When ordered Mg0.2Cd0.8Te (I-4, tetragonal) is calculated with the study of doping limits (r²SCAN+rVV10, against HSE06's band edges), the p-type Fermi-level pinning energy above the valence-band maximum is 0.00 eV and the n-type doping limit below the CBM is -0.09 eV.